DFT results

PBEsol predicts that Mo substituting for Ni at the Σ5 (310)[001] symmetric tilt grain boundary in CsCl-type NiAl (one solute atom per 0.78 nm²) (remark: not checked against measurements) has a Rice-Wang change in the work of separation per solute atom (negative if embrittling) (solute left where the cleavage finds it) of 1.21 eV.
r2SCAN gives interstitial O segregated to the (112)[1-10] STGB of the θ phase CuAl2 (one solute atom per 0.83 nm²) (remark: not checked against measurements; the fracture surfaces are metastable) a Rice-Wang change in the work of separation per solute atom (negative if embrittling) (solute left where the cleavage finds it) of 0.12 eV, a change in the work of separation per area (solute left where the cleavage finds it) of 0.02 J/m² and a free-surface segregation energy from an interstitial site in bulk CuAl2 (negative if bound) (solute left where the cleavage finds it) of -0.08 eV.
r2SCAN predicts that In solute atom in the Σ9 (221)/[1-10] symmetric tilt GB of face-centred cubic Cu (one solute atom per 0.77 nm²) (remark: only its sign was checked against measurements) has a Rice-Wang change in the work of separation per solute atom (negative if embrittling) (solute left where the cleavage finds it) of -0.85 eV and a change in the work of separation per area (solute left where the cleavage finds it) of -0.18 J/m².
RPBE predicts that interstitial F at the Σ5 (310)[001] symmetric tilt grain boundary in CsCl-type IrAl (one solute atom per 0.85 nm²) (remark: not checked against measurements) has a Rice-Wang change in the work of separation per solute atom (negative if embrittling) (solute at its most stable site on either fracture surface) of -2.77 eV.
r²SCAN+rVV10 predicts that S at the coherent Cu(111)–2 ML h-BN interface (one solute atom per 0.66 nm², matched at 1:1 surface cells, rotated by 0°, BN strained by 0.7% and 0.7%) (remark: the same calculation in r2SCAN missed its lab check; an idealized interface, with no sites tried inside the BN; includes a transfer of charge that parted faces wouldn't have) has a Rice-Wang change in the work of separation per solute atom (negative if embrittling) (solute on the BN fracture surface) of 3.28 eV and a change in the work of separation per area (solute on the BN fracture surface) of 0.80 J/m².
RPBE+D4 predicts that S substituting for Si at the coincidence interface of Pnma NiSi(010) with two sheets of graphene (one solute atom per 1.13 nm², matched at 4:21 surface cells, rotated by 12.6°, graphene strained by 2.4% and 1%) (remark: the same calculation in r2SCAN missed its lab check; an idealized interface, with no sites tried inside the graphene) has a Rice-Wang change in the work of separation per solute atom (negative if embrittling) (solute on the NiSi fracture surface) of 0.05 eV.
r2SCAN predicts that Ru-site Mn at the commensurate RuAl(110)/TiN(111) heterointerface, N-terminated on the TiN side (one solute atom per 1.64 nm², matched at 13:21 surface cells, rotated by 11.3°, TiN strained by 1.7% and -1.2%) (remark: this method missed its lab check; an idealized interface, with no sites tried inside the TiN; the host has moments that may be an artifact) has a Rice-Wang change in the work of separation per solute atom (negative if embrittling) (solute on the TiN fracture surface) of -0.14 eV and a change in the work of separation per area (solute on the TiN fracture surface) of -0.01 J/m².
r2SCAN predicts that Mo-site Mn at the symmetric tilt grain boundary with (112) boundary plane and [1-10] tilt axis in C11b MoSi2 (one solute atom per 0.82 nm²) (remark: not checked against measurements) has a Rice-Wang change in the work of separation per solute atom (negative if embrittling) (solute at its most stable site on either fracture surface) of -0.86 eV, a change in the work of separation per area (solute at its most stable site on either fracture surface) of -0.17 J/m² and a free-surface segregation energy from a substitutional site in bulk MoSi2 (negative if bound) (solute at its most stable site on either fracture surface) of -1.09 eV.
RPBE predicts that Ni at the Ru(0001)/TiN(111) coincidence interface with Ti-terminated TiN (one solute atom per 1.01 nm², matched at 16:13 surface cells, rotated by 13.9°, TiN strained by 0.3% and 0.3%) (remark: the same calculation in r2SCAN missed its lab check; an idealized interface, with no sites tried inside the TiN; the conductor would break within itself first) has a Rice-Wang change in the work of separation per solute atom (negative if embrittling) (solute on the TiN fracture surface) of 0.11 eV.
r2SCAN gives H at the coincidence interface of Ir(111) with N-terminated TiN(111) (one solute atom per 1.02 nm², matched at 16:13 surface cells, rotated by 13.9°, TiN strained by 0.8% and 0.8%) (remark: this method missed its lab check; an idealized interface, with no sites tried inside the TiN) a Rice-Wang change in the work of separation per solute atom (negative if embrittling) (solute on the Ir fracture surface) of -0.70 eV and a change in the work of separation per area (solute on the Ir fracture surface) of -0.11 J/m².
PBEsol predicts that Ti at the coincidence interface of Ru(0001) with N-terminated wurtzite AlN(000-1) (one solute atom per 0.76 nm², matched at 4:3 surface cells, rotated by 30°, AlN strained by 0.5% and 0.5%) (remark: the same calculation in r2SCAN missed its lab check; an idealized interface, with no sites tried inside the AlN; includes a transfer of charge that parted faces wouldn't have) has a Rice-Wang change in the work of separation per solute atom (negative if embrittling) (solute on the AlN fracture surface) of -3.48 eV.
RPBE gives titanium substituted for silicon at the coincidence interface between silicon-terminated CoSi2(111) and tantalum-terminated WC-structured TaN(0001) (one solute atom per 0.86 nm², matched at 7:12 surface cells, rotated by 10.9°, TaN strained by -2.2% and -2.2%) (remark: the same calculation in r2SCAN missed its lab check; an idealized interface, with no sites tried inside the TaN; the conductor would break within itself first) a Rice-Wang change in the work of separation per solute atom (negative if embrittling) (solute on the TaN fracture surface) of 2.64 eV.
r2SCAN predicts that the S_Si substitution at the CSL Σ5 (210)[001] symmetric tilt boundary in CaF2-structured NiSi2 (one solute atom per 1.30 nm²) (remark: not checked against measurements; the cut leaves faces that lie above the crystal's plain ones) has a Rice-Wang change in the work of separation per solute atom (negative if embrittling) (solute left where the cleavage finds it) of -1.06 eV, a change in the work of separation per area (solute left where the cleavage finds it) of -0.13 J/m² and a free-surface segregation energy from a substitutional site in bulk NiSi2 (negative if bound) (solute left where the cleavage finds it) of -2.17 eV.
r²SCAN+rVV10 gives S substituting for Si at the coincidence interface of Si-terminated CoSi2(111) with two sheets of graphene (one solute atom per 1.10 nm², matched at 3:7 surface cells, rotated by 10.9°, graphene strained by 0.1% and 0.1%) (remark: the same calculation in r2SCAN missed its lab check; an idealized interface, with no sites tried inside the graphene) a Rice-Wang change in the work of separation per solute atom (negative if embrittling) (solute on the CoSi2 fracture surface) of 0.00 eV and a change in the work of separation per area (solute on the CoSi2 fracture surface) of 0.00 J/m².
PBEsol predicts that hcp-Ru STGB (11-23)[1-100] with Mo solute (one solute atom per 0.83 nm²) (remark: only its sign in r2SCAN was checked against measurements) has a Rice-Wang change in the work of separation per solute atom (negative if embrittling) (solute at its most stable site on either fracture surface) of 0.06 eV.
RPBE gives N in an interstitial site at the NiAl(110)–Ru(0001) coincidence boundary (one solute atom per 0.93 nm², matched at 8:15 surface cells, rotated by 30°, Ru strained by -0.2% and -2.2%) (remark: the same calculation in r2SCAN missed its lab check; an idealized interface, with no sites tried inside the Ru; the conductor would break within itself first) a Rice-Wang change in the work of separation per solute atom (negative if embrittling) (solute on the NiAl fracture surface) of -0.58 eV.